r2SCAN+rVV10 predicts that H2 adsorbed on a full inhibitor layer of ethanol (bound by EtOH + OH* → C2H5O* + H2O; 5.7 per nm²) on native oxide of Co metal (wurtzite CoO(0001) model, 5.7 bridging OH groups per nm²) (lateral cell area: 1.40 nm²) (remark: includes a rearrangement of the surface; the reference surface relaxed to a lower form) has a d_min(H_molecule–Co_surface) of 2.70 Å and a sum of the Bader net atomic charges over the adsorbed molecule of -0.01 e.